When a C atom (bonded to 3 H and N; one of 6 alike) of intact adsorbed ZrCp(NMe2)3 on clean Ru(0001) (coverage 0.99 per nm²) is calculated with PBEsol ΔSCF on r2SCAN+rVV10 geometries (remark: its lab check passed, but had no case like this), the binding energy Eb of the carbon 1s level with respect to the Fermi energy after calibration to one experimental line is 285.45 eV.

We ran r2SCAN ΔSCF on r2SCAN+rVV10 geometries on a C atom (in C2H8NSi; bonded to 3 H and N; one of 2 alike) of the adsorbed product of the step O-SiH(NMe2)2* → O-SiH2(NMe2)* + MeN=CH2 (earlier: SiH(NMe2)3 binds at O-H and loses NMe2 as HNMe2) on OH-terminated α-cristobalite SiO2(101) bearing 4.9 single Si–OH groups per square nanometer (coverage 0.61 per nm²) (remark: its lab check passed, but had no case like this; the product may have lower forms) and found that its C 1s binding energy (referenced to the vacuum level of the adsorbate-free surface, calibrated to one measured line) is 291.39 eV.

When a C atom (in C6H5S; bonded to 2 C and S, and to Mo of the surface) of reacted PhSH (split into C6H5S (on Mo) and H (on Mo)) on bare Mo(110) (coverage 0.89 per nm²) is calculated with r2SCAN ΔSCF on r2SCAN+rVV10 geometries (remark: its lab check passed, but had no case like this; other products may be lower), the binding energy Eb of the carbon 1s level with respect to the Fermi energy after calibration to one experimental line is 284.50 eV.

When a C atom (in C9H21O3Ti; bonded to H, O and 2 C; one of 3 alike) of the adsorbed product of the step O-H* + Ti(OiPr)4 → O-Ti(OiPr)3* + iPrOH on (-111)-oriented monoclinic HfO2 after surface hydroxylation (2.3 × 10¹⁴ terminal and 2.3 × 10¹⁴ bridging OH groups/cm²) (coverage 0.76 per nm²) is calculated with HSE06 ΔSCF on r2SCAN+rVV10 geometries (remark: its lab check passed, but had no case like this; the product may have lower forms), the C 1s binding energy (referenced to the vacuum level of the adsorbate-free surface, calibrated to one measured line) is 291.56 eV.

When a C atom (bonded to 3 H and Si; one of 3 alike) of intact adsorbed SiMe3(NMe2) on clean Ir(111) (coverage 0.98 per nm²) is calculated with PBEsol ΔSCF on r2SCAN+rVV10 geometries (remark: its lab check passed, but had no case like this), the binding energy Eb of the carbon 1s level with respect to the Fermi energy after calibration to one experimental line is 283.73 eV.

We ran r2SCAN ΔSCF on r2SCAN+rVV10 geometries on a C atom (bonded to 3 H and N; one of 8 alike) of intact adsorbed Hf(NMe2)4 on clean Rh(111) (coverage 1.01 per nm²) (remark: its lab check passed, but had no case like this) and found that its binding energy Eb of the carbon 1s level with respect to the Fermi energy after calibration to one experimental line is 285.41 eV.

We ran r2SCAN ΔSCF on r2SCAN+rVV10 geometries on a C atom (in C5H3F6O2; bonded to H, O and 2 C) of reacted hexafluoroacetylacetone (enol) (turned into C5H3F6O2 (with H from the slab, on Si)) on Si(111), with one H on each top Si atom (coverage 0.87 per nm²) (remark: its lab check passed, but had no case like this; other products may be lower) and found that its C 1s binding energy (referenced to the vacuum level of the adsorbate-free surface, calibrated to one measured line) is 291.95 eV.

When a C atom (in C2H5Zn; bonded to 3 H and C) of the adsorbed product of the step O-H* + ZnEt2 → O-ZnEt* + C2H6 on hydroxylated α-Al2O3(0001) (15.3 bridging OH/nm²) (coverage 0.73 per nm²) is calculated with r2SCAN ΔSCF on r2SCAN+rVV10 geometries (remark: its lab check passed, but had no case like this; the product may have lower forms), the C 1s binding energy (referenced to the vacuum level of the adsorbate-free surface, calibrated to one measured line) is 288.99 eV.

When a C atom (bonded to 3 H and C) of intact adsorbed EtSH on clean W(110) (coverage 0.88 per nm²) is calculated with RPBE ΔSCF on r2SCAN+rVV10 geometries (remark: its lab check passed, but had no case like this; at best metastable, as a reacted form is lower; a charge-transfer final state, so the main line may lie higher), the binding energy Eb of the carbon 1s level with respect to the Fermi energy after calibration to one experimental line is 285.34 eV.

We ran HSE06 ΔSCF on r2SCAN+rVV10 geometries on a C atom (bonded to 3 H and Al; one of 3 alike) of intact adsorbed AlMe3 on amorphous Si3N4 bearing 4.3 NH2 groups and 4.3 NH groups per square nanometer (coverage 0.86 per nm²) (remark: its lab check passed, but had no case like this; one small patch, and a learned potential made the glass; the surface is metastable, as it has a lower form) and found that its C 1s binding energy (referenced to the vacuum level of the adsorbate-free surface, calibrated to one measured line) is 287.02 eV.

When a C atom (in C4H12N, which has no bond to the surface; bonded to 2 H, N and C) of reacted BuNH2 (turned into C4H12N (with H from the slab, with no bond to the surface)) on TiN(111), with a full layer of O in the places of the next N, and H on one O in three (coverage 1.08 per nm²) is calculated with PBEsol ΔSCF on r2SCAN+rVV10 geometries (remark: its lab check passed, but had no case like this; an idealized termination; other products may be lower; a charge-transfer final state, so the main line may lie higher), the binding energy Eb of the carbon 1s level with respect to the Fermi energy after calibration to one experimental line is 287.97 eV.

When a C atom (bonded to 3 H and C; one of 2 alike) of intact adsorbed iPrOH on clean Co(0001) (coverage 1.19 per nm²) is calculated with PBEsol ΔSCF on r2SCAN+rVV10 geometries (remark: the hole is probably overscreened in this small cell), the binding energy Eb of the carbon 1s level with respect to the Fermi energy after calibration to one experimental line is 284.73 eV.

When a C atom (in C5HF6O2; bonded to 3 F and C; one of 2 alike) of reacted hexafluoroacetylacetone (enol) (split into C5HF6O2 (on Zr) and H (on O)) on bare m-ZrO2(-111) surface (coverage 0.75 per nm²) is calculated with HSE06 ΔSCF on r2SCAN+rVV10 geometries (remark: its lab check passed, but had no case like this; other products may be lower), the C 1s binding energy (referenced to the vacuum level of the adsorbate-free surface, calibrated to one measured line) is 298.04 eV.